Task: estimate the harmonic transition-state theory on r²SCAN+rVV10//rev-vdW-DF2 result for the reaction Ru(C6H6)(chd)* → Ru(cyclo[CH2CHCHCHCHCH])(C6H6)* + H* on Ru(0001) precovered with 7.5 O per nm² (1.59 nm² cell, chd: 1,3-cyclohexadiene) (remark: the same calculation in rev-vdW-DF2 missed its lab check on clean surfaces' barriers; may be too fast, as any rise to the separated fragments isn't counted).
Answer: base-10 logarithm of the forward reaction rate constant in s⁻¹ at 200 °C -0.4, base-10 logarithm of the forward reaction rate constant in s⁻¹ at 300 °C 2.0 and base-10 logarithm of the forward reaction rate constant in s⁻¹ at 400 °C 3.6